Simulation summary

DFT-HSE06 run on SiO2/Si0.75Ge0.25(110) strained to Si, Si dangling bond (backed by three Si, a centre of the Pb family) with B in place of the Si near the interface, 0.8 Å into the Si0.75Ge0.25 from interface 2 (remark: one site in one model) finished: net spin moment, q = -1 = 1 μB, d(B–Si), shortest bond of the B atom, q = -1 = 1.990 Å, intrinsic atomic orbital (IAO) partial charge of B in charge state -1 = -0.82 e, maximum on-site spin moment from Hirshfeld partitioning, on B, charge state -1 = 0.41 μB
r2SCAN with semicore states run on amorphous ternary oxide containing indium and zinc in a mole ratio of 5 to 1, In atom (bonded to 6 O at 2.06 to 2.46 Å), defect-free, quenched sample 5 (remark: such values missed their lab check, which had only other elements; a learned potential made the glass) finished: ¹¹⁵In quadrupolar coupling constant C_Q = 176 MHz
r2SCAN on r2SCAN+rVV10 geometries run on β-Si3N4(0001) with 6.0 OH and 6.0 NH per nm², Zr atom (in C11H24N3Zr; bonded to 3 N and 5 C, and to O of the surface) of reacted ZrCp(NMe2)3 (turned into C11H24N3Zr (with H from the slab, on O)), coverage 0.67 per nm² (remark: the surface is metastable, as it has a lower form; other products may be lower) finished: atoms-in-molecules (AIM) charge on Zr in the ground state = 2.33 e, final-state partial charge on Zr from Bader analysis, including the charge of the core hole = 2.21 e, adsorbate Bader electron gain in the core-hole state (overstates charge transfer) = 0.14
transition-state theory on RPBE//r2SCAN+rVV10 run on otherwise clean GaAs(110), reaction CH3* + H* → CH4(g) (recombinative desorption) at two bonded surface atoms (Ga-CH3 and N-H), 1.35 nm² cell (remark: r2SCAN+rVV10 missed its lab check on barriers) finished: log10 of the rate constant in s⁻¹ at 400 °C = -0.9, log10 of the rate constant in s⁻¹ at 550 °C = 1.6, log10 of the rate constant in s⁻¹ at 700 °C = 3.4
transition-state theory with Eckart tunneling on PBE0-D3(BJ)//ωB97X-D3(BJ) run on gas-phase abstraction Cu(hfac)(cod) + OH → Cu(cyclo[CH2CH2CHCHCH2CHCHCH])(hfac) + H2O, cod: 1,5-cyclooctadiene, hfac: hexafluoroacetylacetonate (remark: not checked against measurements; overstated, as the saddle lies below the reactants) finished: log10 k at 100 °C (high-pressure limit, k in cm³ molecule⁻¹ s⁻¹) = -9.3, log10 k at 200 °C (high-pressure limit, k in cm³ molecule⁻¹ s⁻¹) = -9.2, log10 k at 300 °C (high-pressure limit, k in cm³ molecule⁻¹ s⁻¹) = -9.2, log10 k at 400 °C (high-pressure limit, k in cm³ molecule⁻¹ s⁻¹) = -9.3
r2SCAN on HSE06 geometries run on monoclinic HfO2 (space group P21/c, No. 14), (V_O–Sr_Hf) defect complex, charge +1, spin 1/2, on the O site with 3 Hf at a mean 2.08 Å, about C1 symmetry, nucleus: Hf with 7 O at 2.02 to 2.26 Å, 4.19 Å from the atom with the most spin (remark: this charge is never the stable one) finished: N↑ − N↓ in the atom's Voronoi cell = 0.000 electrons
ωB97M-V/SMD//B3LYP-D4 run on reaction in water in which H2O2, acting with HF, oxidizes the Ge–Si bond of Ge(SiH3)3-SiH3 (a molecular model of SiGe), 3 further explicit waters, etchant at 1 mol/L, its parts already together, multistep oxidation (remark: this method missed its lab check) finished: Gibbs free energy of the reactant complex relative to the separated reactants at 25 °C = 27.4 kJ mol⁻¹, Gibbs free energy of the intermediate (bond intact) relative to the separated reactants at 25 °C = 106.9 kJ mol⁻¹, Gibbs energy of the second transition state relative to the separated reactants (Ge-O forms, Ge-Si breaks, O-O breaks and 2 H transfers, 25 °C) = 118.5 kJ/mol, Gibbs energy ΔG of the post-reactive complex relative to the reactants at infinite separation (25 °C) = -386.7 kJ mol⁻¹
DFT-r2SCAN run on amorphous In-Ga-Zn-O (In:Ga:Zn = 1:4:1), O atom (bonded to 2 Ga and 1 Zn; 3.56 Å from the defect) at interstitial H (charge +1; as a hydroxyl; nearest metals Zn at 2.5 Å, Ga at 2.5 Å, Ga at 2.6 Å, Zn at 2.6 Å and Ga at 2.7 Å) (remark: not checked against measurements; a learned potential made the glass; without the cell's charged background, about 0.2 eV higher per unit of positive charge; with the core hole its sign may differ) finished: initial-state contribution to the O 1s binding energy shift from the average over O atoms in the defect-free film = 0.07 eV, ΔEB(O 1s, initial state) with respect to the same site in the defect-free cell = 0.12 eV
HISS run on bixbyite In2O3, (V_O–Ti_In) defect complex, on the In site with 6 O neighbours at a mean 2.19 Å, net spin 1 μB at charge +2 and 0 μB at charge +1, in a metastable form at charge +1 (remark: a lower state was found; one charge is never the lowest (negative U); the pair isn't bound at some charges; the host also self-traps holes; such values missed their lab check) finished: vertical luminescence energy for valence-band hole capture, initial defect charge +1 = 2.34 eV
HSE06 ΔSCF on r2SCAN geometries run on non-crystalline InGaZnO4 formed by cooling at 270 kelvin per picosecond, O atom (neighbours Ga at 1.84 Å (which has 4 O), Zn at 1.97 Å (4 O), In at 2.08 Å (3 O); 2.93 Å from the defect) at an O vacancy with one H 3.5 Å away (charge -1; as H on metal; the missing O was bonded to 1 In and 3 Zn; the metals nearest to the vacant site are In at 1.6 Å, In at 1.8 Å, Zn at 2.0 Å, Zn at 3.6 Å and In at 3.9 Å) (remark: not checked against measurements; a learned potential made the glass; metals trap two of the electrons, and in HSE06 such forms are almost never as stable as charge +1; includes a lasting rearrangement of the glass; without the cell's charged background, about 0.2 eV higher per unit of positive charge) finished: O 1s binding energy relative to the average for oxygen in the defect-free film = 0.64 eV
RPBE on rescaled r2SCAN geometries run on Ti (space group P63/mmc) (remark: not checked against measurements) finished: bulk ballistic G/A along [2-1-10] (T = 300 K) = 0.620 ×10¹⁵ S/m²
ωB97X-D3(BJ) run on gaseous CrO2(NEtMe)2, name: bis(ethylmethylamido)dioxochromium finished: Hirshfeld partial charge on chromium = 0.70 e, Hirshfeld (stockholder) charge of each O atom = -0.34 e, Hirshfeld charge on each ethylmethylamido ligand = -0.02 e
ωB97X-D3(BJ) run on gaseous LaCl2(OEt), name: dichloro(ethoxo)lanthanum finished: Hirshfeld partial charge on lanthanum = 1.00 e, Hirshfeld (stockholder) charge of each Cl atom = -0.36 e, partial charge of the coordinated ethoxy group in the Hirshfeld scheme = -0.29 e
DFT-HSE06 run on interstitial H in amorphous In-Ga-Sn-Zn oxide (In:Ga:Sn:Zn = 2:1:1:2), mean over 3 sites with 2 Zn around the site (remark: a learned potential made the glass; probably too shallow; leaves out levels buried in the valence band) finished: filled Kohn-Sham defect level of H relative to the conduction band minimum (CBM) in the -1 charge state = -1.72 eV
harmonic transition-state theory on rev-vdW-DF2 run on reaction Ru(cymene)(tmm)* → Ru(cyclo[C(C(CH3)2)CHCHC(CH3)CHCH])(tmm)* + H* on Ru(0001) precovered with 5.0 O per nm², 1.59 nm² cell, cymene: p-cymene, tmm: trimethylenemethane (remark: this method missed its lab check on clean surfaces' barriers; any barrier to entering the layer is left out; may be too fast, as any rise to the separated fragments isn't counted) finished: log10 γ (reaction probability per gas-phase collision with the surface, no blocking by the layer, 300 °C) = 0.0
PBEsol on r2SCAN geometries run on InAs (space group F-43m, No. 216), copper interstitial at a coherent twin boundary (CTB) lying on (111), a rotation twin, charge +1 (remark: not checked against measurements) finished: minimum segregation energy over sites in the planar fault, for the side of the polar fault on which the defect has the lower energy, negative if bound to the fault = -0.018 eV
DFT-r2SCAN run on MoP (space group P-6m2), cleavage on the (11-20) plane, WC-type structure, cut between atomic planes 1.62 Å apart, with Mo and P outermost on both sides, reconstructed in a cell of 3.18 × 11.21 Å (remark: not checked against measurements; r2SCAN probably overstates the clean faces' magnetism; may depend on the slab's thickness) finished: ideal work of separation to form two relaxed surfaces in the most favorable configuration found with r2SCAN = 4.82 J m-2
RPBE-D3//r2SCAN+rVV10 run on trisilylamine adsorbed on fluorinated rutile SnO2(110), with 4.7 terminal F and 4.7 bridging F per nm², coverage 0.78 per nm², intact (remark: not checked against measurements; the gap nearly closes, so it's sensitive to the cell and method; depends on the slab's thickness; at best metastable, as a reacted form is lower in r2SCAN+rVV10) finished: adsorbate binding energy Eb (more negative = stronger binding) = -0.62 eV
DFT-r2SCAN run on Sn interstitial in a-NbN, relaxed from the largest voids, mean over sites (remark: a learned potential made the glass) finished: QB(Sn), relaxed site = 0.22 e, volume enclosed by the zero-flux surfaces around Sn at its equilibrium site = 20.6 Å^3, magnetic moment of Sn at rest (not at a saddle point) = 0 μB, relaxed NN distance around Sn = 2.27 Å
HSE06 (relaxed in HSE06) run on O-site Cl in amorphous In-Ga mixed oxide ([In]:[Ga] = 1:2), Fermi level at the conduction band minimum, against ½Cl2 and ½O2 (remark: a learned potential made the glass; not checked against measurements) finished: formation energy standard deviation among defect sites, charge +1 = 0.63 eV
LAK ΔSCF on r2SCAN geometries run on W(001)/orthorhombic Hf0.5Zr0.5O2/W(001) stack with 6.0 extra O atoms per nm², Zr atom (bonded to 6 O at 2.07 to 2.19 Å and 1 F at 2.10 Å; bonded to the added F; 2.9 Å into the orthorhombic Hf0.5Zr0.5O2 from the electrode's outer plane that the polarization points towards) at interstitial F (2.5 Å into the orthorhombic Hf0.5Zr0.5O2 from the electrode's outer plane that the polarization points towards) in a stack (remark: atoms' shifts narrowly missed their lab check; one small model of the interface; the stack has a lower, rebuilt form; includes a wider rearrangement of the stack; without the defect, a final state screened by an electron from the metal, up to 1 eV under the poorly screened one; a final state screened by an electron from the metal, up to 1 eV under the poorly screened one) finished: Zr 3d CLS vs. the same atom with the defect absent = -0.01 eV
TASK on r2SCAN+rVV10 geometries run on shorted metal-ferroelectric-metal structure of Pca2_1 HfO2(001) with Ti-terminated TiN(111) as top and bottom electrodes, 8 cation planes thick, rock-salt TiN strained to fit the film, abrupt single-domain model, polarization counted from cubic fluorite, with 1 O added for each outermost cation at its top interface, polarized toward the top interface (remark: not checked against measurements) finished: electric field in the film perpendicular to the interfaces (positive in the polarisation direction) = -2.1 MV/cm
r2SCAN+rVV10 run on alpha-cristobalite SiO2 (101) surface carrying 4.9 × 10¹⁴ single silanols/cm², band of the bend of OH bonded to Si (mixed with the Si-O stretch of OH bonded to Si; one mode per cell) at the reacting site after the step O-MoCl4* + H2S → O-MoCl3(SH)* + HCl (earlier: MoCl5 binds at O-H and loses Cl as HCl), 1.6 nm² cell (remark: the product may have lower forms) finished: fraction of the band's vibrational character from the assigned motion = 67 %
DFT-PBEsol run on wurtzite-structure ZnO with 2.08% cation-site occupancy by germanium and 2.08% charge-compensating metal-site vacancies, stress-free, one quasi-random Zn46GeO48 cell (remark: the same calculation in r2SCAN+rVV10 missed its lab check) finished: ion-clamped dielectric constant perpendicular to c = 5.21, εzz^∞ (z ∥ c) = 5.30